Simulation summary

DFT-HSE06 run on diamond cubic Si, nearest-neighbor Zn_Si–Zn_Si pair, charge +1, spin 1/2, about C2h symmetry, nucleus: Si with 4 Si at 2.34 to 2.36 Å, 2.34 Å from the atom with the most spin, mean of 4 alike (remark: probably depends on the cell's size; sensitive to the k-mesh; the isotropic part lacks core polarization) finished: ²⁹Si HFC Axx (principal value of smallest magnitude) = -0.41 MHz, ²⁹Si A-tensor principal component of second-largest magnitude = 5.13 MHz, largest-magnitude principal value of the ²⁹Si hyperfine tensor = 5.69 MHz
DFT-HSE06 run on β-Si3N4, Mg_Si defect, charge -1, spin 1/2, about Cs symmetry, nucleus: Si with 4 N at 1.73 Å, 4.17 Å from the atom with the most spin, mean of 2 alike (remark: the isotropic part lacks core polarization) finished: ²⁹Si HFC Axx (principal value of smallest magnitude) = 0.51 MHz, ²⁹Si A-tensor principal component of second-largest magnitude = 1.15 MHz, largest-magnitude principal value of the ²⁹Si hyperfine tensor = 1.25 MHz
DFT-HSE06 run on InGaZnO4 in P2/m, Si on Ga's site next to a vacancy of Zn, Ga and Zn ordered in rows, charge 0, spin 1/2, about C1 symmetry, nucleus: Si with 4 O at 1.62 to 1.68 Å, part of the defect, 5.26 Å from the atom with the most spin (remark: this charge is never the stable one; the isotropic part lacks core polarization) finished: ²⁹Si HFC Axx (principal value of smallest magnitude) = 0.13 MHz, ²⁹Si A-tensor principal component of second-largest magnitude = 0.16 MHz, largest-magnitude principal value of the ²⁹Si hyperfine tensor = -0.20 MHz
DFT-HSE06 run on 4H-SiC in P63mc, W on Si's site, 4H polytype, charge -1, spin 3/2, on the hexagonal site of Si, about C3v symmetry, nucleus: Si with 4 C at 1.85 to 1.90 Å, 3.11 Å from the atom with the most spin, mean of 6 alike (remark: the isotropic part lacks core polarization) finished: ²⁹Si HFC Axx (principal value of smallest magnitude) = -15.9 MHz, ²⁹Si A-tensor principal component of second-largest magnitude = -16.5 MHz, largest-magnitude principal value of the ²⁹Si hyperfine tensor = -18.9 MHz
DFT-HSE06 run on Si2N2O in Cmc2_1, Fe_Si defect, charge -1, spin 5/2, about C1 symmetry, nucleus: Si with 1 O at 1.63 Å and 3 N at 1.67 to 1.74 Å, 2.99 Å from the atom with the most spin (remark: the isotropic part lacks core polarization) finished: ²⁹Si HFC Axx (principal value of smallest magnitude) = -1.87 MHz, ²⁹Si A-tensor principal component of second-largest magnitude = -2.28 MHz, largest-magnitude principal value of the ²⁹Si hyperfine tensor = -3.66 MHz
DFT-HSE06 run on alpha-quartz SiO2 in P3_221, nearest-neighbor B_Si–Cu_i pair, charge +1, spin 1/2, about C1 symmetry, nucleus: Si with 4 O at 1.58 to 1.65 Å, 2.78 Å from the atom with the most spin (remark: the isotropic part lacks core polarization) finished: ²⁹Si HFC Axx (principal value of smallest magnitude) = 2.09 MHz, ²⁹Si A-tensor principal component of second-largest magnitude = 2.78 MHz, largest-magnitude principal value of the ²⁹Si hyperfine tensor = 4.25 MHz
DFT-HSE06 run on zinc-blende SiGe in F-43m, nearest-neighbor P_Si–H_i pair, an ordered alloy, charge +1, spin 1/2, about C3v symmetry, nucleus: Si with 4 Ge at 2.36 to 2.40 Å, 2.36 Å from the atom with the most spin, mean of 3 alike (remark: this charge is never the stable one; the isotropic part lacks core polarization) finished: ²⁹Si HFC Axx (principal value of smallest magnitude) = 8.63 MHz, ²⁹Si A-tensor principal component of second-largest magnitude = 10.7 MHz, largest-magnitude principal value of the ²⁹Si hyperfine tensor = 12.0 MHz
DFT-HSE06 run on monoclinic HfO2 in P2_1/c, nearest-neighbor Si_Hf–V_O pair, charge -1, spin 1/2, on the O site with 3 Hf at a mean 2.08 Å, about C1 symmetry, nucleus: Si with 2 O at 1.70 to 1.74 Å and 1 Hf at 2.75 Å, part of the defect and with the most spin (remark: the isotropic part lacks core polarization) finished: ²⁹Si HFC Axx (principal value of smallest magnitude) = -723 MHz, ²⁹Si A-tensor principal component of second-largest magnitude = -733 MHz, largest-magnitude principal value of the ²⁹Si hyperfine tensor = -919 MHz